Calculated properties

r²SCAN predicts that an O vacancy with added 2 H near the interface of amorphous HfO2 on amorphous In2O3 (1.3 Å into the amorphous In2O3 from interface 1) (remark: one site in one model; one charge is only metastable; the glass itself may hold the carrier; the passivant doesn't stay bonded at the defect; a nearby site is lower; a lower state of another sort isn't counted; the same calculation in HSE06 missed its lab check) has a transition level above valence band of amorphous In2O3 (+4/+2) of 1.71 eV.